According to r²SCAN, wurtzite-structure GaN with 16.7% of its cation sites occupied by Lu ((0001) film, ε_xx = ε_yy = -3%, single SQS cell (Ga₄₀Lu₈N₄₈)) (remark: the same calculation in r2SCAN+rVV10 missed its lab check) has an ε∞ (E ⊥ c) of 5.50 and an out-of-plane optical dielectric constant (parallel to c) of 5.80. According to RPBE on PBEsol geometries, Ni on Mo's site at the 1/2⟨111⟩ edge dislocation in Mo [Im-3m] (Burgers vector 1/2⟨111⟩, line along ⟨112⟩, glide plane (110), one defect per 7.7 Å of line) (remark: the same calculation in r2SCAN missed its lab check in other metals) has a binding energy to the dislocation (positive = attractive) of 1.36 eV.